First-principles data

LaYMg$_{4}$Si$_{4}$ (space group P4/mmm, #123), non-spin-polarized by r²SCAN => bulk elastic modulus 72 GPa
MgRh6As4 (space group P-6m2) by r²SCAN => ΔH$_{f}$ -0.57 eV atom⁻¹
sodium trichloride (NaCl$_{3}$) (space group Pc, #7) by HSE06 => theoretical energy band gap 3.89 eV
LaIrGe (space group P2$_{1}$3, #198) by r²SCAN => mean atomic volume 23.0 Å³/atom
BaNi$_{2}$F$_{6}$ (space group Fm$\bar{3}$m, #225), transition: Néel by r2SCAN linear response, Monte Carlo => Néel temperature from linear-response theory 301 K
Ge$_{2}$H$_{3}$ICl$_{2}$ (space group P1, #1) by rev-vdW-DF2 => ρ 3.14 g/cm³, energy relative to competing phases 109 meV atom⁻¹
TlCuHfSe$_{3}$ (space group Cmcm, #63) by HSE06 => theoretical smallest direct gap 1.34 eV, ρ 7.83 g/cm³, energy relative to competing phases -11 meV atom⁻¹
Ho2S3 (space group R-3) by r2SCAN+rVV10 (remark: 4f moments left out) => magnetic moment 0.00 μB/atom
U$_{2}$BiH$_{2}$ (space group I4/mmm, #139) by GGA-PBE => largest local moment 2.11 μ_B, magnetisation μ$_{0M}$ 0.89 T, absolute value of the spin polarization at E$_{F}$ 76 %, energy by which FM order is favored over the best competing order 103 meV per magnetic atom
Na$_{2}$CoBr$_{4}$ (space group Cmmm, #65) by r2SCAN+rVV10 => ΔH$_{f}$ -1.24 eV atom⁻¹
SrVN2 (space group P4/nmm) by r²SCAN => ρ 4.99 g/cm³, energy relative to competing phases 98 meV atom⁻¹, crystal binding energy relative to isolated atoms 5.27 eV atom⁻¹
MDH (Mg(OH)$_{2}$) (space group Fdd2, #43) by vdW-DF-cx => magnetic moment 0.00 μB/atom
HeFeF$_{3}$ (space group Pm$\bar{3}$m, #221) by r2SCAN+U => mean atomic volume 11.5 Å³/atom
CaHgSn (space group R3m, #160) by r2SCAN+rVV10 => mean atomic volume 26.5 Å³/atom
LiCrB$_{4}$ (space group P6/mmm, #191) by r²SCAN => mean atomic volume 8.4 Å³/atom
TaMoTcTe$_{6}$ (space group P1, #1) by HSE06 => theoretical smallest direct gap 0.87 eV